formula; symmetry; system; functional; remark; result
AlCu; P4/mmm, tetragonal; neutral V_Al, biaxial ε_∥ = +1.5% on (001), 32 atoms/cell; WC; -; density of states within about 0.4 eV of the Fermi level 0.277 states/eV per atom
orthorhombic FeTe2; -; neutral V_Fe, periodic cell with 24 atoms; PBE; -; density of states within about 0.4 eV of the Fermi level 0.503 states/eV per atom
NbPbS2; P63/mmc, hexagonal; I_S, 1/16 substitution; PBE; -; density of states within about 0.4 eV of the Fermi level 0.294 states/eV per atom
β-AgMgSb; -; neutral Ag_Sb, periodic cell with 24 atoms; WC; -; density of states within about 0.4 eV of the Fermi level 0.313 states/eV per atom
Hf6ZrN7; C2/m; -; r2SCAN; -; density of states within about 0.4 eV of the Fermi level 0.301 states/eV per atom
Au2Bi; Fd-3m, cubic; Cd_Au, doped with 25% cadmium; LDA; -; density of states within about 0.4 eV of the Fermi level 0.334 states/eV per atom
NbMoSe4; P-6m2, hexagonal; Bi_Mo, 1/4 substitution; rev-vdW-DF2; -; density of states within about 0.4 eV of the Fermi level 0.652 states/eV per atom
Pt3TeSSe4; Cm; neutral Te-on-Pt antisite (next to 2 S and 4 Se), 27-atom cell; r2SCAN+D3(BJ); -; density of states within about 0.4 eV of the Fermi level 0.248 states/eV per atom
Hf2CN; R-3m, rhombohedral; P_C, doped with 6.25% phosphorus; PBE; -; density of states within about 0.4 eV of the Fermi level 0.205 states/eV per atom
W4CrN5; Amm2; -; r2SCAN; -; density of states within about 0.4 eV of the Fermi level 0.586 states/eV per atom
Hf3Zr5N8; P-6m2, hexagonal; -; r2SCAN; -; density of states within about 0.4 eV of the Fermi level 0.243 states/eV per atom
Ce; Fm-3m, cubic; -; PBEsol; -; density of states within about 0.4 eV of the Fermi level 2.607 states/eV per atom
Si4GeC3; P3m1, trigonal; -; GFN1-xTB (tight binding); -; density of states within about 0.4 eV of the Fermi level 0.241 states/eV per atom
PdNiSi2; Pmn21; neutral Si vacancy (site 2 of 2), 32-atom cell; r2SCAN; -; density of states within about 0.4 eV of the Fermi level 0.267 states/eV per atom
ScAgGe; P31m; Al substituting for Ge (next to 6 Ag and 3 Sc), 1 in 18; r2SCAN+D3(BJ)-ATM; -; density of states within about 0.4 eV of the Fermi level 0.229 states/eV per atom
Ta5Sb4; I4/m; -; revPBE; -; density of states within about 0.4 eV of the Fermi level 0.379 states/eV per atom
CsCl-type RuSi; -; neutral V_Si, periodic cell with 32 atoms; WC; -; density of states within about 0.4 eV of the Fermi level 0.278 states/eV per atom
fcc NbH2; -; C_H, 1/16 substitution; LDA; -; density of states within about 0.4 eV of the Fermi level 0.414 states/eV per atom
YAgMg; P31m, trigonal; neutral V_Y, periodic cell with 27 atoms; r2SCAN; -; density of states within about 0.4 eV of the Fermi level 0.762 states/eV per atom
Ti3NiSi4; Pm; Ge substituting for Si (10-fold site), 12.5% Ge; rev-vdW-DF2; -; density of states within about 0.4 eV of the Fermi level 0.523 states/eV per atom
HfTa2NbC4; C2/m; neutral Ta vacancy, 32-atom cell; PBEsol; -; density of states within about 0.4 eV of the Fermi level 0.253 states/eV per atom
Pb2TiNbO6; P4/mmm, tetragonal; neutral V_O (next to 2 Nb), periodic cell with 30 atoms; PBE; doubtful: the average over energy may be far from the value at the Fermi level itself, and can even change the other way; density of states within about 0.4 eV of the Fermi level 0.284 states/eV per atom
β-Cr2N; -; C_N (site 1 of 2), 1/9 substitution; LDA; -; density of states within about 0.4 eV of the Fermi level 1.031 states/eV per atom
LiZrSiP; P4/nmm; Cd substituting for Li, 1 in 8; LDA; -; density of states within about 0.4 eV of the Fermi level 0.226 states/eV per atom
TiNbO4; I-4m2, tetragonal; neutral V_Ti, periodic cell with 30 atoms; PBE; doubtful; density of states within about 0.4 eV of the Fermi level 0.157 states/eV per atom
NbC; I4/mmm, tetragonal; -; PBEsol; -; "density of states within about 0.4 eV of the Fermi level 0.359 states/eV per atom; Drude plasma energy (mean over directions) 7.593 eV; Drude plasma energy (in the basal plane) 7.585 eV; Drude plasma energy (along c) 7.607 eV; resistivity times mean free path, ρλ (mean over directions) 7.075 10⁻¹⁶ Ω m²; resistivity times mean free path, ρλ (in the basal plane) 7.085 10⁻¹⁶ Ω m²"
Au2InGa2; P63/mmc; -; PBE; -; density of states within about 0.4 eV of the Fermi level 0.363 states/eV per atom
SnSi4Ge5; R3m, rhombohedral; neutral V_Ge (site 4 of 5), periodic cell with 30 atoms; r2SCAN; -; density of states within about 0.4 eV of the Fermi level 0.183 states/eV per atom
TiCrP; P-62m, hexagonal; As_P (6-fold site), doped with 16.7% arsenic; LDA; -; density of states within about 0.4 eV of the Fermi level 0.600 states/eV per atom
SiGe7; Cm, monoclinic; neutral Ge_Si, periodic cell with 32 atoms; PBEsol; -; density of states within about 0.4 eV of the Fermi level 0.070 states/eV per atom
TaMoCN; P-6m2, hexagonal; O_N, 1/8 substitution; r2SCAN; -; density of states within about 0.4 eV of the Fermi level 0.458 states/eV per atom
Zr2AlN MAX phase; -; -; PBEsol; -; density of states within about 0.4 eV of the Fermi level 0.380 states/eV per atom